[r2SCAN with semicore states] amorphous In-Ga-Zn-O (In:Ga:Zn = 1:2:1), Zn atom (bonded to 5 O at 1.97 to 2.33 Å), undefected host, quenched structure no. 3 (remark: such values missed their lab check; a learned potential made the glass): nuclear quadrupole coupling constant C_Q of ⁶⁷Zn = 24.3 MHz
[PBEsol + Landauer transport] (11-24)[1-100] symmetric tilt grain boundary of hcp Ru (remark: the same calculation in r2SCAN missed its lab check): area-specific resistance = 0.740 fΩ m², electron reflection coefficient R (mean) = 56.4 %, Landauer conductance per unit cross-sectional area = 0.7630 ×10¹⁵ S/m²
[a collision-limit estimate on ωB97M-V//PBE0-D3(BJ)] the gas-phase reaction Y(dmp)3 → Y(dmp)2 + dmp, dmp: 3-dimethylaminopropyl (remark: not checked against measurements; the functionals disagree widely): log10 of the upper-bound first-order rate constant (s⁻¹) in the high-pressure limit at 200 °C = -17.9, log10 of the upper-bound first-order rate constant (s⁻¹) in the high-pressure limit at 300 °C = -10.9, log10 of the upper-bound first-order rate constant (s⁻¹) in the high-pressure limit at 400 °C = -6.1
[PBE0-D3(BJ)/SMD//B3LYP-D4] HF2⁻-mediated Ge–O bond scission in the GeO2 model cluster Ge(OH)F2-OGe(OH)3 in water, extra explicit waters: 3, etchant: 1 M, mechanism: associative (remark: this method missed its lab check): Gibbs free energy of the reactant complex relative to the separated reactants at 25 °C = -1.3 kJ mol⁻¹, ΔG‡(TS1) vs. separated reactants (Ge–F formation + H transfer, 25 °C) = 14.6 kJ mol⁻¹, Gibbs energy change from the separated reactants to the first intermediate (adduct) at 25 °C = -35.2 kJ mol⁻¹, Gibbs free energy of TS2 (Ge–F bond formation with H transfer) relative to the separated reactants at 25 °C = -8.0 kJ mol⁻¹, Gibbs free energy of the second intermediate (adduct) relative to the separated reactants at 25 °C = -42.9 kJ mol⁻¹, TS3 free energy referenced to the free reactants (H transfer, 25 °C) = -31.6 kJ mol⁻¹
[harmonic transition-state theory on optB88-vdW//rev-vdW-DF2] elementary step Rh(CH2CHCH2)2* + O* → Rh(CH2CHCH2)(CH2CHCH)* + OH* on Rh(211) (remark: the same calculation in rev-vdW-DF2 missed its lab check on barriers): log10 of the forward rate coefficient in s⁻¹ per surface site at 200 °C, for unit coverages of the reactants = -0.4, log10 of the forward rate coefficient in s⁻¹ per surface site at 300 °C, for unit coverages of the reactants = 2.1, log10 of the forward rate coefficient in s⁻¹ per surface site at 400 °C, for unit coverages of the reactants = 3.8, 300 °C reverse rate constant per site at unit coverages, log10(k/s⁻¹) = -0.8
[r2SCAN-D4//ωB97X-D3(BJ)] TiCl4 + AlH(CH3)2 → TiHCl3 + Al(CH3)2Cl (gas-phase ligand exchange) (remark: not checked against measurements): enthalpy change of the reaction at 298 K = 10.4 kJ mol⁻¹
[DFT-PBEsol] Ag_3 cluster on the clean m-HfO2(-111) surface, lowest-lying isomer found, unreacted with the support (remark: the same calculation in r2SCAN+rVV10 missed its lab check): E_b/n relative to isolated adatoms (positive = attractive) = 0.92 eV, single-atom removal energy, referenced to an isolated adatom on the surface = 0.86 eV, energy per metal atom referenced to the bulk phase of the metal = 1.40 eV, E_b = (E_slab + n E_atom − E_cluster/slab)/n = 1.68 eV
[r2SCAN+rVV10//rev-vdW-DF2] C6* (chain) → 2 CCC* on Si-terminated NiSi2(111), chain-C6: a chain of bare carbon atoms (remark: the same calculation in rev-vdW-DF2 missed its lab check; the surface itself rearranges; a much lower path may exist): barrier height from the adsorbed reactant to the transition state = 2.19 eV